Hf3Ti3Al2 (space group Pmmm, No. 47)
functional: r²SCAN
D(EF) with spin-orbit interaction: 0.88 per eV per atom
cohesive energy Ec including the spin-orbit interaction: 5.14 eV per atom

Ca2Pt4AlGe3 (space group P-4m2, No. 115)
functional: r²SCAN
average net Bader charge per Ca atom: 1.45 e
average net Bader charge per Pt atom: -1.42 e
average net Bader charge per Al atom: 1.93 e
average net Bader charge per Ge atom: 0.28 e

CaAg3In2 (space group P63/mmc)
functional: r²SCAN
interband part of Im ε(ω) at a photon energy of 3 eV: 6.9
interband part of Im ε(ω) at a photon energy of 5 eV: 3.7

Y2MgSnO6 (space group R3, No. 146)
functional: r²SCAN with spin–orbit coupling
energy separation of the spin-split valence bands: 0.00 meV
energy separation of the spin-split conduction bands: 0.00 meV

CdI2-type vanadium dichloride (space group P-3m1, No. 164)
functional: r²SCAN+U+rVV10
rate of change of the band gap with pressure: -8.1 meV/GPa
calculated slope of Eg versus the natural logarithm of volume: 0.18 eV
calculated V(∂Eg^dir/∂V): 0.18 eV
d(log moment)/d(log volume): 0.06
bulk modulus B: 22.2 GPa
experimental value: bulk modulus = 22.5 GPa

MoPt12In3 (space group P4/mmm)
functional: r²SCAN
cell volume per atom: 16 A^3/atom

silver monofluoride (space group P63/mmc, No. 194)
functional: r²SCAN
shear modulus μ: 11.8 GPa
Young's modulus: 33.6 GPa
Poisson's ratio: 0.42
ρ: 7.43 g/cm^3
bulk modulus B: 61.2 GPa
universal anisotropic index: 1.5
experimental value: AgF (6-coordinated, Fm-3m): bulk modulus = 61 GPa; AgF (rock salt (B1), Fm-3m): density = 7.076 g/cm³

Mg2Pd3Sn3 (space group P63/mcm, No. 193)
functional: r²SCAN
L* (CIELAB colour): 85
a* coordinate in CIELAB color space: -2
CIELAB b* (+ yellow, − blue): 2
C* value in CIELAB color space: 3

BeSnAsP (space group Cc, No. 9)
functional: HSE06
calculated minimum vertical gap between the valence and conduction bands: 1.55 eV
calculated energy gap including spin-orbit interaction: 1.33 eV
calculated direct gap Eg,dir with spin-orbit coupling included: 1.49 eV

Ti3WC4 (space group R-3m, No. 166)
functional: r²SCAN
titanium 3d density of states at the Fermi energy per eV per titanium atom: 0.27
tungsten 5d density of states at the Fermi energy per eV per tungsten atom: 0.43
carbon 2p density of states at the Fermi energy per eV per carbon atom: 0.13

AgGa4Sn (space group C2/m, No. 12)
functional: r²SCAN
elastic constant C44: 14.2 GPa
elastic constant C55: 12.4 GPa
elastic constant C66: 5.8 GPa
elastic constant C15: -15.3 GPa
elastic constant C25: 3.9 GPa
elastic constant C35: 7.4 GPa

K3GaBi2 (space group Ibam)
functional: r²SCAN+rVV10
size of the Bi NMR quadrupolar coupling CQ: 563 MHz
highest NQR transition frequency for Bi: 92.4 MHz